Simulation summary

We ran WC on ordered KNaSe0.5Te0.5 [P4mm, no. 99] and found that its calculated E_gap is 1.86 eV.